DFT results

| formula | space group | case | method | electron affinity [eV] |
|---|---|---|---|---|
| Ti₂FePtSb₂ | I4̄2d | (110) facet, t_film = 4.3 Å | HISS | 3.71 |
| MgPb₂SSe₂ | Imm2 | (100) facet, t_film = 6.1 Å | r2SCAN | 4.13 |
| NaSr₃Sb₂H | Immm | (100) facet, t_film = 9.4 Å | HISS | 2.15 |
| KCoCl₃ | P6₃/mmc | (101̄0) facet, t_film = 5.9 Å | r2SCAN | 3.89 |